DFT results

Sr2PbO4-type cadmium stannate (110) surface, 9.7 Å film; HSE06; mean distance to the nearest neighbour: 2.081 Å; distance between the film's outermost nuclei: 8.154 Å; shortest distance between two atoms: 1.980 Å
Hf4NbN4 (I4/m), (001) surface, 9.1 Å film; r2SCAN; mean distance to the nearest neighbour: 2.177 Å; distance between the film's outermost nuclei: 6.915 Å; shortest distance between two atoms: 2.147 Å
Pd₅Ag, (010)-cut slab, about 12 Å thick, with Ni for the outermost Pd; PBEsol; mean distance to the nearest neighbour: 2.610 Å; height between the outermost atoms: 9.263 Å; distance from a replaced site to the nearest atom of the rest of the film: 2.529 Å
tetragonal CaAuAl (100) surface (No. 129), 19.3 Å film; r2SCAN; mean distance to the nearest neighbour: 2.774 Å; distance between the film's outermost nuclei: 17.34 Å; shortest distance between two atoms: 2.538 Å
tetragonal Hf₅VRu₄ (110) surface (No. 123), 9.1 Å film; r2SCAN (remark: doubtful); mean distance to the nearest neighbour: 2.716 Å; distance between the film's outermost nuclei: 6.951 Å; shortest distance between two atoms: 2.654 Å
CdInPSe, (112̄0)-cut slab, about 8 Å thick (on the ordered crystal's own axes), with Sb for the outermost P; PBEsol; mean distance to the nearest neighbour: 2.572 Å; height between the outermost atoms: 7.513 Å; distance from a replaced site to the nearest atom of the rest of the film: 2.732 Å
CsAsF4 (C2), (100) surface, 15.2 Å film; HSE06; mean distance to the nearest neighbour: 2.021 Å; distance between the film's outermost nuclei: 13.86 Å; shortest distance between two atoms: 1.748 Å
tetragonal Nb₈In (100) surface (No. 139), 9.8 Å film; r2SCAN; mean distance to the nearest neighbour: 2.738 Å; distance between the film's outermost nuclei: 8.176 Å; shortest distance between two atoms: 2.628 Å